Within DFT-HSE06, the (1 1 1) L12-ordered Cu$_{3}$Ag surface (t$_{film}$ = 4.3 Å) is found to have a computed band gap of 0.00 eV.
the (11$\bar{2}$0) rhombohedral Zn$_{3}$Sr surface (R$\bar{3}$m, no. 166) (t$_{film}$ = 8.6 Å) was studied in r²SCAN+SOC, where its computed band gap equals 0.00 eV.
Within DFT (LDA), tetragonal Al$_{3}$NiPt$_{2}$ (P4/mmm, no. 123) is found to have a computed band gap of 0.00 eV.
Within DFT-PBEsol, a film, in (100) orientation, of SnCo$_{2}$Zr$_{2}$ (ca. 11 Å thick, in the ordered crystal's own setting) is found to have a computed band gap of 0.00 eV.